Cd2 K2 Rb1 S8 Si2 Tl1 in P222; DFT (r2SCAN); effective mass of electrons 0.53 mₑ
TbNi4Au in F-43m, #216; PBEsol+DMFT; maximum dynamically screened moment of a d shell in the paramagnetic state 0.187 Bohr magnetons; max. d-shell μ$_{inst}$ 1.015 Bohr magnetons
LaAu$_2$Zn$_2$ intermetallic in I4/mmm, In dopant on a Zn site (In$_{\mathrm{Zn}}$), on 1 of 10 sublattice sites; DFT (r2SCAN); D(E) averaged from about 0.4 eV below to about 0.4 eV above E$_F$ 0.530 states/eV per atom
palladium platinum germanide (PdPtGe) in P4/nmm; PBEsol+DMFT; maximum dynamically screened moment of a d shell in the paramagnetic state 0.010 Bohr magnetons; max. d-shell μ$_{inst}$ 0.712 Bohr magnetons; quasiparticle mass enhancement factor m*/m$_b$ 1.016
zinc gallium oxide (Zn$_3$GaO$_4$) in I-42m, Co dopant on a Ga site (Co$_{\mathrm{Ga}}$), on 1 of 4 sublattice sites; DFT (PBEsol); D(E) averaged from about 0.4 eV below to about 0.4 eV above E$_F$ 0.164 states/eV per atom; spin polarisation in the vicinity of the Fermi level -47.45 %; total spin magnetic moment of the cell 2.745 Bohr magnetons; maximum atom-resolved spin moment 2.272 Bohr magnetons
MnCu2In in Fm-3m, (110) surface, 8.6 Å film; DFT (r2SCAN) (remark: doubtful); spin polarisation in the vicinity of the Fermi level -24.72 %
Pd$_4$Au$_3$Al intermetallic in I4/mmm, (100) face, 4.1 Å slab; DFT (PBEsol); surface energy γ 1.55 J/m²
SrPtAlGaSi in C2; PET-OMat-S (machine-learned potential); mixing energy relative to SrPtAl$_2$Si and SrPtGa$_2$Si in the I4mm structure 5.470 meV per atom